Calculated properties

Crystal  Symmetry  Case  Method  Remark  Result
HfO2  Pca21  La on Hf's site next to Si on Hf's site, charge 0, spin 1/2, about C1 symmetry, nucleus: Hf with 7 O at 2.05 to 2.23 Å, 2.23 Å from the atom with the most spin  DD-PBE0 on HSE06 geometries  a lower, rearranged state exists; the electron may be partly the host's own  Voronoi spin population of the atom -0.011 electrons
cyclo[CCH(O)CHCHCH] adsorbed on Cu(111)  -  -  rev-vdW-DF2  -  nearest-neighbour O_ads–Cu_surf distance 1.99 angstrom; nearest-neighbour C_ads–Cu_surf distance 1.95 angstrom; r(O–C) within the adsorbate 1.42 angstrom; maximum C–C bond distance in the adsorbate 1.54 angstrom
thermal ALD of Mo2N on Mo/N-terminated β-Mo2N(001) from Mo(N(CH3)2)4, then H2, then NH3  -  doses: 10 Pa for 2 s then 100 Pa for 10 s then 100 Pa for 10 s, with 5 s purges  a mean-field microkinetic model on optB88-vdW//rev-vdW-DF2 (worse than guessing on published processes)  this model missed its lab check; the model lacks some of a nitride's states, so a lack of growth may be false; the model has no sink for the precursor's carbon, so any that stays limits growth; saturation is unsure, as dense layers rebuild the surface; no growth of Mo2N, with solid C favoured; that may be false, as this functional puts deposition too far uphill  net growth per cycle of molybdenum at a deposition temperature of 100 °C 0.00 atoms/nm²; net growth per cycle of nitrogen at a deposition temperature of 100 °C 0.00 atoms/nm²
step H$_{2}$O* + Cl* → HCl* + OH* on Ir(111) with a preadsorbed Cl coverage of 7.8 nm⁻²  -  cell cross-section 1.03 nm^2  rev-vdW-DF2  not checked against measurements; the layer rearranges into a higher form than its reference, and a lower one may exist; the search may have missed a lower arrangement of the layer  reaction energy relative to isolated adsorbed species, without coadsorbate interactions 1.15 eV
Al on Si's site near the interface of SiO2 on the polar faces of Al0.25Ga0.75N  -  2.4 Å into the amorphous SiO2 from interface 1, the metal face, (0001), of Al0.25Ga0.75N against SiO2, at a site bonded to 4 O  TASK  one site in one model; one charge is only metastable; involves a charge at which the stack's own anions bond to each other; the same calculation in HSE06 missed its lab check  trap energy E$_{T}$ − E$_{V}$ for the +1/0 transition, with respect to the Al$_{0.25}$Ga$_{0.75}$N valence band -0.93 eV
gaseous MgH(NEt2)  -  name: (diethylamido)hydridomagnesium  PBE0-D3(BJ)//ωB97X-D3(BJ)  not checked against measurements  first vertical ionization energy 7.23 eV; first adiabatic ionization energy 6.98 eV
Si  -  nearest-neighbor S$_\text{Si}$–N$_\text{Si}$ pair, charge 0, spin 1/2, about C3v symmetry, nucleus: N with 3 Si at 1.83 Å, part of the defect, 4.48 Å from the atom with the most spin  DD-PBE0 on HSE06 geometries  the cell is far too small for this state; sensitive to the k-mesh  a$_{iso}$(¹⁴N) 22.7 MHz; dipolar hyperfine coupling T of ¹⁴N (A∥ = A$_{iso}$ + 2T) 0.39 MHz; quadrupolar coupling constant C$_{Q}$ for nitrogen-14 -3.30 MHz; Voronoi spin population of the atom 0.016 electrons
Al$_{2}$O$_{3}$ (amorphous) contacted on both sides by TaN(001)  -  Ta atom (bonded to 5 N at 2.15 to 2.30 Å and 1 Al at 2.71 Å; in the electrode's outer plane) in a stack  LAK ΔSCF on r2SCAN geometries  atoms' shifts narrowly missed their lab check; one small model of the interface; the stack has a lower, rebuilt form  ΔBE (Ta 4f, Fermi-referenced solid minus vacuum-referenced TaF$_{5}$ gas) -11.93 eV; shift in Ta 4f binding energy from its average over the electrode's interior tantalum atoms -0.25 eV
Ga1 In1 O4 Zn1  P2/m  nearest-neighbor N$_\text{O}$–Li$_\text{Zn}$ pair, ordered cation arrangement, at the O site with 2 Ga and 2 Zn nearest neighbours, mean distance 1.99 Å, net magnetization 1 μB in charge state +3 and 2 μB in charge state +2, metastable structure in charge state +2  HISS  one charge is never the lowest (negative U); from an extrapolated curve; such barriers missed their lab check, and real ones can be far lower  electron capture barrier E$_{b}$ (classical, CCD, initial charge state q = +3) 0.06 eV; Marcus barrier height for electron trapping at the defect with charge +3 0.07 eV; activation barrier for capture of a hole at charge +2, Marcus model 0.40 eV
rutile GeO$_{2}$  -  nearest-neighbor V$_\text{Ge}$–Si$_\text{Ge}$ pair, charge -3, spin 1/2, about C1 symmetry, nucleus: Ge with 6 O at 1.86 to 1.91 Å, 4.37 Å from the atom with the most spin  r2SCAN on HSE06 geometries  the isotropic part lacks core polarization  isotropic component of the germanium-73 hyperfine tensor 0.99 MHz; ⁷³Ge dipolar hyperfine constant T (A∥ = a$_{iso}$ + 2T) -0.03 MHz
a-In–Ga–Zn–O with cation ratio In:Ga:Zn = 2:1:3  -  O atom (bonded to 2 In and 2 Zn; to 1 In and 2 Zn without the defect; 2.96 Å from the defect) at an O vacancy holding one H (charge -1; as H on metal; the missing O was bonded to 1 In and 3 Zn; nearest metals In at 1.6 Å, Zn at 2.0 Å, Zn at 2.0 Å, Zn at 2.2 Å and Zn at 3.1 Å)  HSE06 on r2SCAN geometries  such values missed their lab check; a learned potential made the glass; it may ionize in a larger cell; metals trap two of the electrons, and in HSE06 such forms are almost never as stable as charge +1  NQCC C_Q for ¹⁷O 4.68 MHz
cubic BAs  -  Cl$_\text{i}$, N$_{defect}$ = 1e20 cm^-3, charge state +1, free-carrier scattering omitted  HSE06 (partly with r2SCAN force constants) + T-matrix and Boltzmann transport  the same calculation in r2SCAN missed its lab check on dopants that give free carriers; from a small supercell, whose images affect the defect strongly; rough, as an atom is too loosely held to be harmonic  LTC at 300 K with the defect modelled as massless and altering only the interatomic force constants 148 W/(m K)